Calculated properties

[HSE06 on r2SCAN geometries] a-GaZnO (Ga:Zn = 5:1), O atom (bonded to 3 Ga at 1.84 to 2.01 Å) (the lower in coupling of 2 such), undefected host, quenched structure no. 8 (remark: such values missed their lab check; a learned potential made the glass): quadrupole coupling C_Q of ¹⁷O = 3.83 MHz
[LAK on r2SCAN geometries] AlP (F-43m) with Si on 3.12% of the Al sites (7.6×10²⁰ cm⁻³), periodic array of neutral dopants, at the undoped r2SCAN lattice, no spin-orbit coupling (remark: the same calculation in HSE06 missed its lab check): calculated change in the band gap on doping (between the host-like band edges) = -0.030 eV
[r²SCAN] oxygen vacancy with incorporated nitrogen near the interface between amorphous HfO2 and the amorphous In2O3 beneath it, d_int = 5.4 Å (in a-HfO2, from interface #1) (remark: one site in one model; shallow levels aren't counted; the passivant doesn't stay bonded at the defect; the defect moves or rebonds away from this site; a nearby site is lower; a lower state of another sort isn't counted; includes a wider rearrangement of the stack; a more oxidized form may be more stable): stable charge with the Fermi level at the VBM of amorphous In2O3 = 5 e
[rev-vdW-DF2] reaction 1/2 [NiCl2]2(g) + 5 SiH2Cl2(g) → NiSi(s) + 4 SiHCl3(g) + 3 H2(g) (remark: this method missed its lab check, putting depositions too far uphill): electronic reaction energy = -3.82 eV, reaction free energy with each gas at 1 bar (200 °C) = -4.24 eV, reaction free energy with each gas at 1 bar (300 °C) = -4.30 eV, reaction free energy with each gas at 1 bar (400 °C) = -4.37 eV
[r²SCAN] an As vacancy with added H near the interface of Al2O3 on cation-terminated In0.5Ga0.5As(001), 4.9 Å into the In0.5Ga0.5As from interface 1, the upper cation-terminated (001) face of In0.5Ga0.5As against Al2O3 (remark: one site in one model; this method missed its lab check): Ga-H bond length (charge state +2) = 1.595 Å, harmonic Ga-H stretch wavenumber (charge state +2) = 1683 cm-1, anharmonic Ga-H stretch wavenumber (charge state +2) = 1585 cm-1, harmonic Ga-D stretch wavenumber (charge state +2) = 1199 cm-1, anharmonic Ga-D stretch wavenumber (charge state +2) = 1149 cm-1
[rev-vdW-DF2] HCOOH* → CHOH* + O* on Mo(321) already carrying 5.4 × 10¹⁴ I adatoms/cm², 1.11 nm² surface supercell (remark: not checked against measurements; the layer rearranges into a higher form than its reference, and a lower one may exist): reaction energy (each species adsorbed separately) = -0.96 eV
[HISS] rutile (titanium(IV) oxide), Ta_Ti defect, spin magnetic moments of 0 and 1 μB in charge states +1 and 0, respectively (remark: the carrier changes its orbital on the way; depends on the cell's size; from an extrapolated curve; such barriers missed their lab check, and real ones can be far lower): classical capture barrier from the configuration-coordinate curves (electron capture at charge +1) = 0.02 eV
[r²SCAN] SiC (carborundum) [F-43m, no. 216], B on Si's site at the C core of the Lomer edge dislocation, Burgers vector 1/2⟨110⟩, line along ⟨110⟩, glide plane (001), core structure: 5/7 ring, one defect per 12.3 Å of line (remark: the crystal between the cell's cores is strongly sheared): distance from B to its nearest atom (in the bulk, charge -1) = 1.77 Å, Löwdin charge of B (in the bulk, charge -1) = 0.10 e
[r²SCAN] IrSi [Pnma], interstitial I, another low site, I takes a site of Si and pushes that atom out, I next to 6 Ir and 3 Si, host Si displaced off the lattice sites, 0.13 Å from the nearest ideal Si site: shortest I-Ir distance = 2.56 Å, shortest I-Si distance = 2.93 Å
[r2SCAN+rVV10] EtOH adsorbed on fluorinated α-Al2O3(1-102), with 8.2 terminal F and 8.2 bridging F per nm², coverage 0.82 per nm², intact (remark: the surface is metastable, as it has a lower form; a bond of the surface opens): deformation energy of the surface = 1.03 eV, deformation energy of the adsorbate = 0.12 eV, interaction energy of the deformed adsorbate and surface = -3.50 eV, nonlocal dispersion term of the adsorption energy = -0.21 eV
[GGA-PBEsol] Ta4Pd3Te16 [C2/m, no. 12], r2SCAN-optimized geometry with lattice parameters b < c < a (remark: without dispersion, so weakly bound layers or chains may lie too far apart): mean Fermi velocity = 3.27 ×10⁵ m/s
[r2SCAN ΔSCF on r2SCAN+rVV10 geometries] bare β-Si3N4(0001), O atom (bonded to H and O, and to Si of the surface) of intact adsorbed H2O2, coverage 0.67 per nm² (remark: its lab check passed, but had no case like this; the surface is metastable, as it has a lower form; at best metastable, as a reacted form is lower; less sure, as electrons probably drifted into a level that the hole pulls down): core-level O 1s binding energy (from the vacuum level of the adsorbate-free surface, calibrated to one measured line) = 541.05 eV
[PBE0-D3(BJ)//ωB97X-D3(BJ)] the gas-phase ligand exchange Ti(N(CH3)2)2Cl2 + SiH2Cl2 → Ti(N(CH3)2)Cl3 + SiH2ClN(CH3)2 (remark: not checked against measurements): reaction enthalpy at 298 K = -27.5 kJ/mol
[r2SCAN ΔSCF on r2SCAN+rVV10 geometries] α-cristobalite SiO2(101) surface with 4.9 single silanol groups per nm², N atom (in C12H31GaN3; bonded to H, 2 C and Ga; donating an H bond to O) of reacted Ga(NEt2)3 (turned into C12H31GaN3 (with H from the slab, on O)), areal coverage of 0.61 per square nanometer (remark: not checked against measurements; other products may be lower): core-level N 1s binding-energy shift (relative to N bonded to 2 C and Ga in gaseous Ga(NEt2)3) = 2.72 eV, initial-state part of the N 1s shift (relative to N bonded to 2 C and Ga in gaseous Ga(NEt2)3) = 2.94 eV, final-state (screening) part of the N 1s shift (relative to N bonded to 2 C and Ga in gaseous Ga(NEt2)3) = -0.22 eV
[RPBE//rev-vdW-DF2] atomic H adsorbed on Ru/Si-terminated CsCl-type RuSi(110) precovered with 12.3 H per nm², 0.97 nm² surface supercell (remark: the same calculation in rev-vdW-DF2 missed its lab check on clean surfaces): formation energy (against H2(g)) = 0.07 eV, change in adsorption energy from the clean surface (positive if weaker) = 0.16 eV
[TASK] near-interfacial O_i defect in an a-HfO2/a-InGaZn4O7 stack, 0.5 Å inside a-InGaZn4O7 from interface 1, coordinated by 2 O (q = +2) or by 2 Hf and 1 Zn (q = -2) (remark: one site in one model; the glass itself may hold the carrier; includes a wider rearrangement of the stack; the defect moves or rebonds away from this site; the same calculation in HSE06 missed its lab check): transition level above valence band of amorphous InGaZn4O7 (0/-2) = 0.90 eV
[ωB97M-V/C-PCM//B3LYP-D4] HF attack on a Ge(OGeH3)2(OH)-OGeH3 cluster representing GeO2 with Ge–O bond rupture in aqueous medium, explicit solvation by 3 further H2O, 1 mol dm⁻³ etchant, by an associative mechanism (remark: this method missed its lab check; the change with temperature is unreliable): log10 of the Eyring rate per bond in s⁻¹ (80 °C, 1 mol/L of etchant) = 5.4
[r2SCAN-D4//ωB97X-D3(BJ)] vapor-phase exchange reaction [Ti(N(CH3)2)4] + SiH(CH3)3 → [TiH(N(CH3)2)3] + Si(CH3)3(N(CH3)2) (remark: not checked against measurements; a lower saddle may exist): activation enthalpy at 298 K (from separated reactants, singlet path) = 68.0 kJ/mol
[r2SCAN+rVV10] AlN in the amorphous state, reaction Al-N + H2S → Al-SH + H-N of one molecule with one Al-N bond, after reaction at a single typical 1.87 Å bond, target Al originally 4-fold coordinated by N, leaving N 3-fold by Al at 110° and 114° to the bond (remark: a learned potential made the glass; other bonds change too; the molecule falls apart with no barrier; the attacked bond doesn't fully break): distance from the attacked Al to the leaving N = 2.07 Å, distance from the attacked Al to the molecule's S = 2.33 Å, distance from the molecule's S to the transferred H = 3.68 Å, distance from the leaving N to the transferred H = 1.03 Å
[r2SCAN+rVV10] fluorinated monoclinic HfO2(001) surface with 7.6 bridging F atoms per nm², surface Hf atom (bonded to 4 O and 2 F, and to Br of the adsorbate; 1.1 Å below the adsorbate-free surface's top heavy atom) beside intact adsorbed HBr, areal coverage of 0.95 per square nanometer (remark: one of several forms of this termination; the surface is metastable, as it has a lower form; at best metastable, as a reacted form is lower): shortest bond length Hf-O = 1.94 Å, longest bond length Hf-O = 2.20 Å, shortest bond length Hf-F = 2.10 Å, longest bond length Hf-F = 2.14 Å, bond length Hf-Br (to the adsorbate) = 3.03 Å
[LAK on r2SCAN geometries] InAlP2 (P-4m2) with C on 12.5% of the Al sites (1.4×10²¹ cm⁻³), ordered alloy, periodic array of neutral dopants, at the undoped r2SCAN lattice, site symmetry m, no spin-orbit coupling (remark: not checked against measurements; another form is close in energy, and other methods may prefer it): shift on doping of the lowest level into which the conduction band edge splits (minority spin) = -0.783 eV, spectral weight of the lowest level into which the conduction band edge splits (minority spin) = 13 %, shift on doping of the second-lowest level into which the conduction band edge splits (minority spin) = -0.119 eV, spectral weight of the second-lowest level into which the conduction band edge splits (minority spin) = 8 %, shift on doping of the third-lowest level into which the conduction band edge splits (minority spin) = 0.163 eV, spectral weight of the third-lowest level into which the conduction band edge splits (minority spin) = 53 %
[optB86b-vdW on r2SCAN geometries] Ni3Si (trinickel silicide) [Pm-3m, no. 221], Re diffusion via vacancies, Ni sublattice, paired with V_Ni, rich limits at the elemental references or the onset of spontaneous vacancy formation, other compounds not considered (remark: the same calculation in r2SCAN missed its lab check; diffusion in real samples may be far faster): activation energy of diffusion with equilibrium vacancies (Ni-rich) = 2.45 eV, activation energy of diffusion with equilibrium vacancies (Si-rich) = 1.85 eV
[RPBE//rev-vdW-DF2] CH3CH adspecies on the Al termination of NiAl(100) (remark: the same calculation in rev-vdW-DF2 missed its lab check): formation energy (against CH4(g) and H2(g)) = 1.37 eV
[r²SCAN] amorphous In-Ga-Zn oxide (In:Ga:Zn = 2:1:3), O atom (bonded to 1 In and 2 Zn; to 1 In and 3 Zn without the defect; 3.05 Å from the defect) at an O vacancy holding one H (charge +1; as H on metal; the missing O was bonded to 2 In and 2 Zn; nearest metals Zn at 2.0 Å, In at 2.3 Å, In at 2.3 Å, Zn at 3.0 Å and Zn at 3.1 Å) (remark: not checked against measurements; a learned potential made the glass; without the cell's charged background, about 0.2 eV higher per unit of positive charge; with the core hole its sign may differ): initial-state O 1s binding-energy shift (relative to its element's mean in the defect-free film) = -0.24 eV, initial-state O 1s binding-energy shift (relative to the same atom without the defect) = -0.10 eV
[DLPNO-CCSD(T)/CBS//B3LYP-D4 plus ωB97M-V/SMD solvation] aqueous-phase reaction of H2O with SiH2(SiH3)-SiH3 (Si cluster model) that breaks the Si-Si bond, with 1 more explicit water, in pure H2O, direct path bypassing any adduct (remark: this method missed its lab check): Gibbs energy of the reactant complex relative to the separated reactants (25 °C) = 22.0 kJ/mol, Gibbs energy of the transition state relative to the separated reactants (Si-O forms, Si-Si breaks and H transfer, 25 °C) = 172.7 kJ/mol, Gibbs energy of the product complex relative to the separated reactants (25 °C) = -36.2 kJ/mol
[r2SCAN+rVV10] CoCp2 adsorbed on Si(100)-(2×1), with one F on each dimer atom, coverage 0.85 per nm², intact (remark: the gap nearly closes, so it's sensitive to the cell and method): deformation energy of the surface = 0.07 eV, deformation energy of the adsorbate = 0.10 eV, interaction energy of the deformed adsorbate and surface = -1.28 eV, nonlocal dispersion term of the adsorption energy = -0.41 eV
[RPBE on r2SCAN+rVV10 geometries] short-circuited Cr(110)/HfO2(001)/Cr(110) capacitor with a polar Pca2_1 film, 8-cation-plane slab, chromium in the bcc structure strained in plane to fit the ferroelectric, abrupt interfaces, no domain walls, polarization taken relative to the cubic CaF2-type phase (remark: not checked against measurements; the electrode is strained by up to 5.4%; sensitive to spin): out-of-plane electric field in the film (negative if it opposes the polarization) = 0.9 MV/cm
[ωB97M-V/C-PCM//B3LYP-D4] the aqueous cleavage of the Si-N bond of Si(NH2)2(OH)-NHSiH3 (a cluster model of silicon nitride) by HF2⁻, 2 further explicit waters, etchant at 1 mol/L, associative path (remark: this method missed its lab check): Gibbs energy of the third intermediate relative to the separated reactants (adduct, 25 °C) = 46.2 kJ/mol, Gibbs energy of the fourth transition state relative to the separated reactants (Si-N breaks and H transfer, 25 °C) = 49.0 kJ/mol, Gibbs energy of the product complex relative to the separated reactants (25 °C) = -38.8 kJ/mol
[transition-state theory on r2SCAN+rVV10 with PBEsol's prefactor] isolated Mn(ads) on biaxially strained Rh(111) (ε = −3%, compressive) (remark: not checked against measurements; the slab's magnetism may be an artefact; only a scale, as the barrier is under 3 kT): rate per path of hopping in the easiest direction (100 °C) = 1.1e+11 s⁻¹, rate per path of hopping in the easiest direction (250 °C) = 2.5e+11 s⁻¹, rate per path of hopping in the easiest direction (400 °C) = 4e+11 s⁻¹
[PBEsol on rescaled r2SCAN geometries] AuAl2 (gold dialuminide) [Fm-3m, no. 225], free-standing 0.42 nm thick (110) film, 2-atomic-layer-thick film (remark: not checked against measurements): excess energy over the bulk crystal (0 K) = 0.672 eV/atom, excess energy per nominal surface area (0 K) = 1.27 J/m²
[r2SCAN+rVV10//rev-vdW-DF2] CH3 on the dmpd-covered Ru(0001) surface (1.3 dmpd nm⁻²), 1.59 nm² cell, dmpd: 2,4-dimethylpentadienyl (remark: the same calculation in rev-vdW-DF2 missed its lab check on clean surfaces; the clean surface's cell may differ in width): change in adsorption energy from the clean surface (positive if weaker) = 0.19 eV
[HSE06 on r2SCAN geometries] a-InZnO (In:Zn = 1:2), In atom (bonded to 6 O at 2.16 to 2.51 Å), undefected host, quenched structure no. 3 (remark: such values missed their lab check, which had only other elements; a learned potential made the glass): quadrupole coupling C_Q of ¹¹⁵In = 176 MHz